Task: estimate the rev-vdW-DF2 result for Pt in place of one Ni atom 0.7 Å below the Ni-terminated δ-Ni2Si(100) surface (axes b < a < c) (remark: this method missed its lab check on pure metals; the clean slab may be magnetic).
Answer: reaction energy for substituting Pt for Ni, consuming solid Pt and forming ferromagnetic solid Ni -0.38 eV

Q: What does r2SCAN on HSE06 geometries give for interstitial O next to interstitial O in β-Ga2O3 [C2/m] (charge -1, spin 1/2, about Ci symmetry, nucleus: Ga with 6 O at 1.93 to 2.13 Å, 2.6 Å from the atom with the most spin, mean of 2 alike) (remark: this charge is never the stable one; the isotropic part lacks core polarization; in a test radical the isotropic part was over 25% off the all-electron value)?
A: The A<sub>iso</sub>(⁶⁹Ga) is -5.06 MHz and the ⁶⁹Ga anisotropic hyperfine parameter b (A∥ = a + 2b) is 0.85 MHz.

Task: estimate the transition-state theory on optB88-vdW//r2SCAN+rVV10 result for (1-ethyl-1,4-cyclohexadiene)(ethylbenzene)ruthenium adsorbed on a full inhibitor layer of acetic acid (bound by AcOH + OH* → C2H3O2* + H2O; 0.7 per nm²) on methylated amorphous SiO<sub>2</sub> with 2.8 Si-CH<sub>3</sub>/nm² and 1.4 OH/nm² (model of SiOCH) (1.45 nm² supercell, gas pressure 10 Pa) (remark: not checked against measurements; crowded by its periodic images; one patch of a glass that a learned potential made; the slab may have a lower form; with estimated vibrations).
Answer: log10(equilibrium coverage) of the molecularly adsorbed species at 250 °C, as a fraction of sites and with reactions neglected -5.6

Q: What does non-spin-polarized r2SCAN+rVV10//rev-vdW-DF2 give for the reaction cyclo[C(CC)CCCHCHCH]* → cyclo[C(C)CCCHCHCH]* + C* on Ru(10-15) (remark: the same calculation in rev-vdW-DF2 missed its lab check; these minima needn't be the lowest)?
A: The forward E<sub>b</sub> with the local minimum just ahead of the TS on the path as initial state is 1.511 eV and the E<sub>TS</sub> − E(local minimum just after the TS) is 0.705 eV.

Task: estimate the r2SCAN molecular dynamics result for one impact of a neutral 25 eV Ar atom on F-terminated Si(100)-(2×1) (one F per dimer atom) (incident along the normal, on a line that passes 1.31 Å from Si 2.5 Å below the top and 0.63 Å from Si 3.9 Å below the top, slab at 0 K, depths below the host's highest atom, negative above it) (remark: one trajectory, not a mean).
Answer: depth of the projectile at t = 1.2 fs -3.99 Å, depth of the projectile at t = 7.1 fs -3.34 Å, depth of the projectile at t = 13 fs -2.69 Å, depth of the projectile at t = 19 fs -2.04 Å, depth of the projectile at t = 25.1 fs -1.39 Å and depth of the projectile at t = 31.3 fs -0.74 Å

Q: What does r2SCAN-D4//ωB97X-D3(BJ) give for the gas-phase ligand exchange Ir(acac)(CO)2 + AlH3 → IrH(CO)2 + AlH2(acac) (acac: acetylacetonate) (remark: not checked against measurements; part of the path wasn't followed, so the barrier may be higher)?
A: The TS enthalpy at 298 K relative to separated reactants (singlet pathway, step 1 of 2) is -61.9 kJ mol⁻¹.

Q: What does HSE06 on r2SCAN geometries give for an O atom (bonded to 1 In, 1 Ga and 1 Zn; to 1 In, 1 Ga and 2 Zn without the defect; 3.60 Å from the defect) at an O vacancy holding one H (charge +1; as H on metal; the missing O was bonded to 1 Ga and 2 Zn; nearest metals Zn at 1.9 Å, Zn at 2.1 Å, Ga at 2.1 Å, Zn at 2.8 Å and In at 3.3 Å) in amorphous InGaZnO4 (remark: such values missed their lab check; a learned potential made the glass; includes a lasting rearrangement of the glass)?
A: The ¹⁷O quadrupole coupling C_Q (eQV_zz/h) is 5.76 MHz.

Q: What does DFT-HSE06 give for HfNiGa [P-62m] (r2SCAN structure)?
A: The average Fermi velocity is 6.09 ×10⁵ m/s.

Q: What does rev-vdW-DF2 with spin-orbit coupling give for a stack of α-In2Se3-type In2S3 (fourfold side down), α-In2Se3-type In2S3 (fourfold side up) and α-In2Se3-type In2S3 (fourfold side down) (bottom to top) in AbBcA BcAaB AbBcA stacking (site order: bottom to top, uppercase = anion) (remark: not checked against measurements)?
A: The share of the CBM partial charge density in layer 2 from the bottom is 44 % and the share of the CBM partial charge density in layer 3 from the bottom is 39 %.

Task: estimate the one-shot HSE06 on r2SCAN+rVV10 orbitals and geometries result for a free-standing (111) film of 2 cation layers cut from monoclinic (P21/c) HfO2 (with 4 H2O taken up on each face per 49 Å² cell) (remark: not checked against measurements; sensitive to the arrangement of H; the k-mesh can miss a band edge).
Answer: average ionization potential of the two surfaces 7.24 eV, average electron affinity (EA) of the top and bottom surfaces 0.91 eV and calculated band-gap energy (counting any surface states) 6.3 eV

Task: estimate the r2SCAN+rVV10 result for a Rh monomer on Cu(100).
Answer: nearest-neighbor Cu distance at the saddle point of the minimum-barrier hop 2.32 Å, height h at the TS of the most favorable hop, above the top atom of the clean surface 1.73 Å, Bader charge at the transition state of the lowest-barrier hop -0.15 e and absolute Hirshfeld spin moment of the adatom at the saddle point of the easiest hop 1.11 μ_B

Q: What does rev-vdW-DF2 with spin-orbit coupling give for an antiparallel bilayer of H-WTe2 on H-MoTe2 in AbA CbC stacking (sites lettered from the bottom, anions in capitals, strained to a common lattice) (remark: not checked against measurements)?
A: The K-point valence band edge referenced to the upper vacuum level is -4.636 eV, the layer 1 character of the valence-band maximum (bottom layer = 1) is 1 %, the layer 2 character of the valence-band maximum (bottom layer = 1) is 99 %, the CBM energy at the K point referenced to the top-surface vacuum level is -3.922 eV, the share of the CBM partial charge density in layer 1 from the bottom is 99 % and the share of the CBM partial charge density in layer 2 from the bottom is 1 %.

Q: What does optB88-vdW//rev-vdW-DF2 give for C<sub>6</sub>H<sub>6</sub> on Si-terminated h-MoSi<sub>2</sub>(10-11) (remark: the same calculation in rev-vdW-DF2 missed its lab check)?
A: The adsorption energy, with more negative values meaning stronger binding is -0.60 eV and the formation energy ΔE<sub>f</sub> with respect to gaseous CH<sub>4</sub> and H<sub>2</sub> is 5.68 eV.

Q: What does B3LYP-D4/C-PCM give for the second transition state in the aqueous cleavage of the Si-O bond of Si(OSiH3)2Cl-OSiH3 (a cluster model of SiO2) by H3PO4 (3 further explicit waters, etchant at 1 mol/L, associative path; at this point: Si-O breaks and H transfer)?
A: The Si-O bond distance (bond to the leaving group) is 1.864 Å and the imaginary frequency (absolute value) is 629 cm⁻¹.

Task: estimate the ωB97M-V/SMD//B3LYP-D4 with 12 explicit outer waters result for the ligand substitution [Ru(H<sub>2</sub>O)<sub>6</sub>]³⁺ + C<sub>2</sub>H<sub>4</sub>NO<sub>2</sub>⁻ → [Ru(C<sub>2</sub>H<sub>4</sub>NO<sub>2</sub>)(H<sub>2</sub>O)<sub>4</sub>]²⁺ + 2 H<sub>2</sub>O in water (ligand, in any protonation state: glycinate) (remark: this method missed its lab check; the method's mean absolute error on like measurements is 1.8 log units).
Answer: log10 K<sub>assoc</sub> at T = 25 °C 12.9 and standard reaction Gibbs energy at 25 °C -73.9 kJ mol⁻¹

Task: estimate the PBEsol ΔSCF on r2SCAN+rVV10 geometries result for a surface O atom (bonded to 3 Al, and to Sn of the adsorbate; 0.1 Å below the adsorbate-free surface's top heavy atom; one of 3 alike) beside reacted SnCl4 (split into Cl3Sn (on Al and O) and Cl (on Al)) on clean α-Al<sub>2</sub>O<sub>3</sub>(0001) (0.73 nm⁻² coverage) (remark: its lab check passed, but had no case like this; other products may be lower).
Answer: O 1s core ionization energy (relative to the vacuum level of the surface with no adsorbate, calibrated using one experimental peak) 536.98 eV and O 1s binding energy shift relative to the substrate peak 1.52 eV

Task: estimate the r2SCAN+rVV10 result for pseudomorphic Zn/Fe(100).
Answer: film strain from lattice misfit, fcc (100) at the same volume per atom as the unstrained state (positive for tension) 5.0 %

Task: estimate the DFT-HSE06 result for Mn on W's site beside an adatom of H in free-standing monolayer 2H-WSe2 (remark: the same atoms are lower as another defect; such sites, shapes and spins missed their lab check).
Answer: atomic charge of Mn by Bader partitioning, total charge 0 1.00 e, nearest-neighbor distance of the H atom (to Se) in the 0 charge state 1.48 Å, perpendicular height of the H atom above the sheet's outermost atomic plane for q = 0 1.16 Å, atomic charge of H by Bader partitioning, total charge 0 -0.08 e, net spin magnetic moment (q = -1) 3 μ_B and nearest-neighbor distance of the Mn atom (to Se) in the -1 charge state 2.40 Å

Task: estimate the DFT-HSE06 result for the Hf<sub>Al</sub> defect in wurtzite AlN (remark: a lower state may be missing; a charge may not be stable; a further charge may be stable; this method missed its lab check).
Answer: minimum stable charge q<sub>min</sub> -1 e

Task: estimate the DFT-r2SCAN result for the fcc Ir(111) / 6.9 B atoms per nm² / fcc Ir(111) junction (listed from the bottom up, close-packed rows parallel, the two leads twinned) (remark: this method missed its lab check; an idealized interface).
Answer: work of separation at the weakest cut 4.71 J/m2

Task: estimate the transition-state theory with Eckart tunneling on ωB97M-V//ωB97X-D3(BJ) result for the gas-phase reaction MoO2Br2 + HOSiH2OSiH2OH → MoO(OSiH2OSiH2OH)(OH)Br2 (second reactant: a molecular model of a pair of neighbouring silanols; surface modeled: silica) (remark: not checked against measurements; a proton relay through the neighboring OH wasn't searched, and can be far lower; another of the model's groups binds in the highest saddle, which may lie too low).
Answer: decadic logarithm of the fraction of reactive collisions in the infinite-pressure limit at 100 °C -12.6, decadic logarithm of the fraction of reactive collisions in the infinite-pressure limit at 200 °C -11.6, decadic logarithm of the fraction of reactive collisions in the infinite-pressure limit at 300 °C -10.9 and decadic logarithm of the fraction of reactive collisions in the infinite-pressure limit at 400 °C -10.3

Q: What does DD-r2SCAN give for the Ti<sub>i</sub> defect in β-Si<sub>3</sub>N<sub>4</sub> (M<sub>tot</sub> = 2 μ_B at q = 0, M<sub>tot</sub> = 1 μ_B at q = -1, metastable state at q = -1) (remark: one charge is never the lowest (negative U); such values missed their lab check)?
A: The emission FWHM at 0 K for hole capture in charge state -1 is 0.50 eV.

Task: estimate the r2SCAN+rVV10 result for WF<sub>6</sub>/a-Si<sub>2</sub>N<sub>2</sub>O (surface groups per nm²: 1.7 NH<sub>2</sub>, 3.4 OH, 3.4 NH) (intact molecule, surface coverage 0.85 nm^-2) (remark: one small patch, and a learned potential made the glass; the surface is metastable, as it has a lower form; a bond of the surface opens).
Answer: net Bader charge of the adsorbate -0.44 e and adsorption-induced vacuum level shift 1.12 eV

Q: What does PBE0-D3(BJ)//ωB97X-D3(BJ) give for dissociative electron attachment to gas-phase Ir(O)H yielding H⁻ and IrO (remark: not checked against measurements; a ground state's spin is unsure)?
A: The 0 K thermochemical threshold energy is 2.42 eV.